Simulation summary

Y2OIBr (C2/m); rev-vdW-DF2; volume 27.2 Å3/atom
Sn3Cd2ZnO6 (P4mm), 6 GPa; PBE0; calculated band gap 1.84 eV
LiBa2O6Br (Fm-3m); DFT-LDA; B0 108 GPa
BiO2 (I41/amd); PET-OMat-S (machine-learned potential); Hill shear modulus 21.11 GPa; modulus of elasticity (Hill average) 59.52 GPa; energy per atom referenced to the C2/c structure 41.94 meV/atom; Poisson's ratio (Voigt–Reuss–Hill average) 0.409
Ti3P (I-4); r2SCAN meta-GGA; density of states N(E) averaged over approximately EF ± 0.4 eV 0.791 states/eV per atom
Mg3Au4 (Immm); DFT (PBEsol) (remark: without LO-TO splitting); highest Γ-point phonon frequency 288 1/cm
Sr2RhCdN (P4/mmm), -1% uniaxial strain along [001]; DFT-LDA; volume 21.3 Å3/atom
MoMg3N4 (Pmn21), under biaxial strain of +1.5% in the (010) plane; HSE06 hybrid DFT; calculated band gap 4.27 eV